DFT results

According to linear response in r2SCAN, V11RuSi4 in I-42m (spin-orbit: if heavy) has an electron-phonon coupling λ of 0.87.
At the r2SCAN+rVV10 level, MgH2Te2 in P-3m1, #164 shows a bulk modulus of 17 GPa.
At the r2SCAN+D4 level, Ac2HPO2 in Cm, #8 shows a net magnetic moment of 0.00 μB/atom.
According to r2SCAN, Sc6SeS4 in C2/m, #12 has a density of 3.76 g/cm³, an energy above competing phases of 31 meV/atom, a cohesive energy of 5.36 eV/atom and a states at Fermi level of 0.50 per eV per atom.
According to strained cells' stresses (r2SCAN+rVV10), HgZnSnTe4 in I-4, #82 (temperature: 600, carriers: electrons, doping: 19) has a longitudinal modulus, as AMSET was given it of 50 GPa.
According to HSE06, Ac2Hf2O5S2 in I4/mmm has a theoretical band gap of 3.54 eV.
According to HSE06, Te3Se in C2, #5 has a theoretical band gap of 0.81 eV.
At the HSE06 level, PbZrTiSnO6 in R3m, #160 shows a theoretical band gap of 3.25 eV.
At the r2SCAN level, Ti3Cu2O in P4132 shows a theoretical band gap of 0.00 eV.
As measured, HfSi2 (orthorhombic, Cmcm) has a density of 8.03 g/cm³ (theoretical (X-ray) density). At the r2SCAN level, HfSi2 (hafnium disilicide) in P6222, #180 shows a density of 8.11 g/cm³, an energy above competing phases of 112 meV/atom, a cohesive energy of 5.69 eV/atom and a states at Fermi level of 0.33 per eV per atom.
At the r2SCAN level, Ba3Bi4O12 in Im-3m, #229 shows a phonon-limited resistivity at 300 K along the best direction in r2SCAN of 47.98 μΩ cm, a ratio of the highest to the lowest resistivity by direction in r2SCAN of 1.00, a phonon-limited resistivity at 77 K by Ziman's formula in r2SCAN of 1.83 μΩ cm, a rise of the phonon-limited resistivity with temperature at 300 K in r2SCAN of 0.512 % per K, a Drude lifetime of the electrons at 300 K in r2SCAN of 10.5 fs and a plasma energy in r2SCAN of 3.12 eV.
At the r2SCAN level, Nb2CuAl5 in P4/mmm, #123 shows a net magnetic moment of 0.00 μB/atom.
At the r2SCAN+rVV10 level, Sn3P4 in P-43m, #215 (temperature: 300) shows a lattice thermal conductivity in its best direction at 300 K by the Boltzmann equation in r2SCAN of 16.32 W/(m K), a mean lattice thermal conductivity with one isotope of each element at 300 K by the Boltzmann equation in r2SCAN of 17.84 W/(m K), a share of the heat-carrying phonons' scattering that is by four-phonon collisions at 300 K by the Boltzmann equation in r2SCAN of 8.0 %, a free path beyond which half of the heat is carried at 300 K by the Boltzmann equation in r2SCAN of 134.5 nm, a lattice thermal conductivity along a at 300 K by the Boltzmann equation in r2SCAN of 16.32 W/(m K) and a lattice thermal conductivity along b at 300 K by the Boltzmann equation in r2SCAN of 16.32 W/(m K).
According to PBEsol, Ti9Ge5Si2 in I-42m, #121 has a theoretical band gap of 0.00 eV.
According to r2SCAN, YFeB2 in Pnma has a volume of 11.8 Å³/atom.
According to r2SCAN, at 300 K with vibrations, Eu3Ag2In9 in Immm, #71 has a volume at 300 K with vibrations by r2SCAN of 26.01 Å³ per atom.